| Formula | Symmetry | Case | Theory | Static k value | experimental value |
|---|---|---|---|---|---|
| B1 SrO | - | (110) in-plane biaxial strain of +2.4%, no out-of-plane cell relaxation | DFT (PBEsol) | 23.8 | unstrained SrO (Fm-3m): static permittivity = 13.3 (273 K, at 2 MHz) |
| trigonal SrTiP₂O₈ | P3̄, trigonal | - | DFT (PBEsol) | 27.0 | - |
| monoclinic KNaSb₂O₄ | C2, monoclinic | - | DFT (PBEsol) | 10.0 | - |
| tetragonal CsCaCl₃ | P4/mbm, tetragonal | - | DFT (PBEsol) | 11.1 | - |